Computed values

| Crystal | Space group | Case | Functional | Strain normal to the (0001) plane [%] |
|---|---|---|---|---|
| Ru$_9$Re | No. 187 | under biaxial strain of -0.5% in the (0001) plane | LDA | 0.263 |
| MoWSTe$_3$ | No. 156 | under biaxial strain of +2.4% in the (0001) plane | rev-vdW-DF2 | -1.312 |
| OsPtLi$_2$O$_6$ | No. 148 | under biaxial strain of -3% in the (0001) plane | PBE | 2.947 |
| Nb$_2$Zr$_3$HfN$_6$ | No. 156 | under biaxial strain of +1% in the (0001) plane | PBEsol | -0.899 |
| Pd$_3$Co$_{11}$ | No. 156 | under biaxial strain of +2.4% in the (0001) plane | PBEsol | -1.545 |
| FeRuBi$_2$O$_6$ | No. 146 | under biaxial strain of +2% in the (0001) plane | PBEsol | -3.318 |
| MoNaO$_2$ | No. 166 | under biaxial strain of -1.2% in the (0001) plane | PBEsol | 0.690 |
| Au3Bi3In2Sn | P3m1 | +2% biaxial strain in the (0001) plane | PBE | -2.560 |
| BaB$_2$ZrO$_6$ | No. 148 | under biaxial strain of -2% in the (0001) plane | PBEsol | 3.526 |
| Mo$_3$TiSe$_3$Te$_5$ | No. 156 | under biaxial strain of +3% in the (0001) plane | rev-vdW-DF2 | -1.558 |
| MoNbSe$_4$ | No. 187 | under biaxial strain of +0.75% in the (0001) plane | rev-vdW-DF2 | -0.317 |
| α-silicon nitride | No. 159 | under biaxial strain of -2.4% in the (0001) plane | PBEsol | 1.510 |